DFT results

- HfW<sub>2</sub>C<sub>2</sub> in #71: SevenNet-l3i5 (machine-learned potential) lowest optical phonon at the zone centre (negative if imaginary) 87.07 cm⁻¹
- Cu<sub>2</sub>GeS<sub>2</sub>Se in #44, on the lattice of Cu2SiS2Se: DFT-HSE06 calculated smallest direct gap 0.896 eV
- LaTi<sub>2</sub>Zn<sub>4</sub> in #139: PET-OMat-S (machine-learned potential) elastic constant C44 36.81 GPa, Poisson's ratio (Hill average) 0.268, longitudinal speed of sound in a polycrystal 4.447 km/s, transverse speed of sound in a polycrystal 2.502 km/s, elastic Debye temperature 314.4 K
- LaHf<sub>2</sub>Hg<sub>3</sub>In<sub>6</sub> in #12: DFT-r2SCAN volume 23 Å³/atom
- V<sub>2</sub>Pt<sub>3</sub> in #139: MACE-MPA-0 (machine-learned potential) shear modulus (Hill average) 88.91 GPa, Young's modulus (Hill average) 236.8 GPa, elastic constant C11 396.6 GPa, elastic constant C12 132.6 GPa, elastic constant C13 168.5 GPa, elastic constant C33 380.1 GPa
- PrAuPb in P63mc: PET-OMat-S (machine-learned potential) shear modulus (Hill average) 32.62 GPa, Young's modulus (Hill average) 83.66 GPa, elastic constant C11 114.2 GPa, elastic constant C12 62.60 GPa, elastic constant C13 36.71 GPa, elastic constant C33 88.87 GPa
- ordered Cd<sub>0.8</sub>Hg<sub>0.2</sub>S<sub>0.2</sub>Se<sub>0.8</sub> in #160, +0.8% biaxial strain in the (0001) plane: DFT-HSE06 strain normal to the (0001) plane -0.664 %
- CuAlI<sub>4</sub> in #82: Hartree-Fock volume 51 Å³/atom